Computed values

* hexagonal BAs (boron arsenide) [P6₃/mmc]: DFT (LDA) (remark: doubtful) G_VRH 42.91 GPa, Young's modulus E in the Hill approximation 104.9 GPa, stiffness matrix element C11 360.7 GPa, stiffness matrix element C12 99.13 GPa, stiffness matrix element C13 0.03 GPa, stiffness matrix element C33 23.53 GPa; vs experimental value: BAs (cubic, F-43m): Young's modulus 388 GPa (single crystal); BAs (zincblende, F-43m): shear modulus 128 GPa (single crystal, averaged)